Simulation summary

Crystal & Symmetry & Method & Orientationally averaged effective hole mass (harmonic average) [m_e] \\
\hline
Li2GeCl4 & I4/mmm & r²SCAN+rVV10 & 0.178 \\